We ran PBEsol + Landauer transport on NiAl (CsCl-type) Σ7(321)[-111] STGB with Co substituted for Al (boundary loaded with 3.26 solute atoms per nm²) (remark: the same calculation in r2SCAN missed its lab check on pure metals' clean boundaries; the functionals differ widely on the added resistance; what a magnetic solute adds depends strongly on the functional; may not be converged) and found that its specific resistance of one spin channel alone (spin up) is 1.45 fΩ m² and its specific resistance of one spin channel alone (spin down) is 1.83 fΩ m².
When Co at the Σ5 CSL twist boundary on the (001) plane of fcc Cu (solute in place of Cu, solute density per area 1.56 nm⁻²) is calculated with r2SCAN + Landauer transport (remark: this method missed its lab check on pure metals' clean boundaries; the functionals differ widely on the added resistance; what a magnetic solute adds depends strongly on the functional; may not be converged), the specific resistance of one spin channel alone (spin up) is 0.316 fΩ m² and the specific resistance of one spin channel alone (spin down) is 0.354 fΩ m².